Relaxed structures from a DFT study of one Sc atom on free-standing monolayer 1H-MoTe2 with one Mo vacancy

They can include metastable forms and reference structures, such as a clean host or a free molecule. Learned potentials proposed many of the starting structures, and made any amorphous part.

A slab (Mo20ScTe42, net moment 1 μB), relaxed in r2SCAN+rVV10:
63
Lattice="15.928 3.0653 0 -10.6187 12.2614 0 0 0 18" pbc="T T F"
Te 7.05 2.041 6.49
Te -1.776 5.13 6.483
Te 1.769 5.133 6.488
Te 5.299 5.107 6.492
Te 8.851 5.099 6.497
Te -3.555 8.189 6.491
Te -0.004 8.165 6.489
Te 3.55 8.192 6.49
Te 7.083 8.173 6.496
Te 10.63 8.156 6.488
Te -5.295 11.237 6.475
Te -1.752 11.245 6.49
Te 1.773 11.235 6.494
Te 8.851 11.23 6.498
Te 5.315 11.266 6.534
Te -0.023 14.295 6.476
Te 3.494 2.033 6.554
Te 12.42 5.086 6.558
Te -8.899 11.269 6.748
Te -0.007 1.961 6.784
Te 3.591 14.334 6.75
Mo 8.825 3.039 8.287
Mo 5.299 3.076 8.301
Mo -0.006 6.133 8.307
Mo 7.073 6.124 8.285
Mo 10.612 6.127 8.302
Mo -3.543 6.152 8.286
Mo 3.537 6.161 8.288
Mo -5.32 9.21 8.303
Mo -1.77 9.199 8.278
Mo 1.758 9.188 8.287
Mo 5.318 9.201 8.302
Mo 8.874 9.179 8.288
Mo -3.527 12.249 8.285
Mo 0.013 12.267 8.303
Mo 12.244 3.024 8.352
Mo -1.81 3.204 8.356
Mo 1.797 3.203 8.358
Mo -6.942 12.235 8.351
Mo 3.495 12.158 8.355
Mo 7.131 12.161 8.356
Te 7.058 2.037 10.085
Te 3.546 2.059 10.108
Te 5.306 5.122 10.086
Te 8.834 5.096 10.08
Te 12.37 5.112 10.105
Te -1.802 5.217 10.146
Te 1.794 5.221 10.145
Te -7.014 8.103 10.131
Te -3.537 8.19 10.081
Te -0.014 8.182 10.086
Te 3.544 8.188 10.088
Te 7.092 8.158 10.082
Te 10.63 8.164 10.09
Te -5.211 11.217 10.144
Te -1.761 11.23 10.081
Te 1.712 11.173 10.132
Te 5.315 11.204 10.131
Te -0.109 14.273 10.147
Te -8.611 11.106 10.243
Te 3.302 14.167 10.244
Te -0.006 2.342 10.271
Sc -0.001 0.011 11.525

A slab (Mo20ScTe42, net moment 1 μB), relaxed in r2SCAN+rVV10:
63
Lattice="15.928 3.0653 0 -10.6187 12.2614 0 0 0 18" pbc="T T F"
Te 1.76 5.143 6.45
Te 7.044 2.03 6.482
Te -1.779 5.144 6.473
Te 5.28 5.109 6.508
Te 8.824 5.105 6.5
Te 12.363 5.112 6.509
Te -3.533 8.187 6.524
Te 0.021 8.188 6.527
Te 3.56 8.205 6.536
Te 7.075 8.197 6.54
Te 10.62 8.183 6.529
Te -5.29 11.2 6.524
Te -1.738 11.245 6.512
Te 1.796 11.266 6.518
Te -0.017 14.297 6.502
Te 3.485 1.981 6.553
Te -0.063 2.075 6.568
Te -7.054 8.172 6.553
Te 5.339 11.312 6.716
Te 3.614 14.382 6.745
Te -8.948 11.255 6.897
Mo 8.801 3.041 8.288
Mo 5.29 3.06 8.291
Mo 12.235 3.118 8.345
Mo -1.864 3.173 8.315
Mo 1.744 3.177 8.289
Mo 0.006 6.112 8.297
Mo 3.497 6.134 8.305
Mo 7.066 6.129 8.304
Mo 10.596 6.125 8.304
Mo -3.514 6.152 8.315
Mo -1.76 9.204 8.309
Mo 1.782 9.219 8.333
Mo 8.867 9.191 8.346
Mo -3.515 12.257 8.299
Mo 0.021 12.259 8.331
Mo 5.319 9.14 8.377
Mo -5.28 9.174 8.367
Mo -6.934 12.206 8.394
Mo 3.388 12.207 8.445
Mo 7.287 12.175 8.484
Te -0.046 1.992 9.927
Te 7.041 2.044 10.093
Te 10.507 2.04 10.134
Te 3.505 2.083 10.085
Te -1.762 5.148 10.138
Te 1.745 5.129 10.138
Te 5.287 5.099 10.083
Te 8.824 5.087 10.087
Te 12.339 5.169 10.13
Te 3.511 8.131 10.135
Te 7.113 8.116 10.14
Te -3.485 8.165 10.133
Te 0.001 8.157 10.095
Te 10.65 8.152 10.106
Te -1.759 11.239 10.105
Te -5.158 11.215 10.176
Te 1.672 11.18 10.219
Te 5.319 11.158 10.154
Te 3.271 14.363 10.217
Te -6.929 8.065 10.251
Te -8.46 11.19 10.402
Sc 5.287 13.473 11.55

A slab (Mo20ScTe42, net moment 1 μB), relaxed in r2SCAN+rVV10:
63
Lattice="15.928 3.0653 0 -10.6187 12.2614 0 0 0 18" pbc="T T F"
Te 3.514 2.038 7.233
Te 7.057 2.043 7.201
Te -0.002 2.175 7.173
Te 5.303 5.118 7.204
Te 8.843 5.101 7.205
Te 12.406 5.092 7.234
Te -1.781 5.166 7.168
Te 1.781 5.175 7.168
Te -7.03 8.132 7.167
Te -3.54 8.179 7.205
Te -0.006 8.173 7.204
Te 3.547 8.194 7.201
Te 7.088 8.176 7.205
Te 10.63 8.158 7.2
Te -8.737 11.176 7.174
Te -5.258 11.221 7.168
Te -1.769 11.237 7.204
Te 1.724 11.203 7.169
Te 5.313 11.265 7.233
Te 3.423 14.239 7.172
Te -0.065 14.283 7.167
Mo 8.83 3.049 9
Mo 12.261 3.004 9
Mo 5.302 3.077 9
Sc 15.922 3.064 9
Mo -1.787 3.197 9
Mo 1.779 3.204 9
Mo -3.535 6.137 9
Mo -0.002 6.129 9
Mo 7.078 6.131 9
Mo 10.612 6.122 9
Mo 3.532 6.156 9
Mo -5.313 9.199 9
Mo -1.771 9.196 9
Mo 1.76 9.197 9
Mo 5.318 9.198 9
Mo 8.873 9.19 9
Mo -6.96 12.212 9
Mo 3.433 12.183 9
Mo 7.192 12.183 9
Mo -3.539 12.255 9
Mo 0 12.263 9
Te 3.514 2.038 10.767
Te 7.057 2.042 10.799
Te -0.002 2.175 10.827
Te 5.303 5.118 10.796
Te 8.843 5.102 10.796
Te 12.406 5.092 10.766
Te -1.781 5.166 10.832
Te 1.78 5.175 10.832
Te -7.03 8.132 10.833
Te -3.54 8.179 10.795
Te -0.006 8.174 10.796
Te 3.546 8.194 10.799
Te 7.088 8.176 10.795
Te 10.63 8.158 10.8
Te -8.736 11.175 10.827
Te -5.258 11.221 10.832
Te -1.769 11.237 10.795
Te 1.723 11.203 10.831
Te 5.313 11.265 10.768
Te 3.422 14.238 10.829
Te -0.065 14.283 10.833
